Calculated properties

DFT (PBE) predicts that paraelectric hexagonal YMnO3 (+2% (10-10) biaxial strain) has a net magnetic moment of 0.80 μB/atom. When YMnO3 (hexagonal, P63cm) is measured, the saturation moment per atom is 0.04 μB (in a saturating field, average per Mn over oxygen-deficient strained film on Al2O3 with coexisting ferromagnetic and antiferromagnetic regions, SQUID magnetometry).
DFT (PBEsol) gives Mn3PtN (R-3m, #166) (+2% (10-10) biaxial strain) a net magnetic moment of 0.00 μB/atom.
DFT (PBE) predicts that PbLaFe2O6 (R32, #155) has a net magnetic moment of 0.67 μB/atom.
DFT (PBEsol) gives Co (Im-3m, #229) a net magnetic moment of 1.74 μB/atom. In experiments on Co (Im-3m), the saturation moment per atom is 1.41 μB (bcc).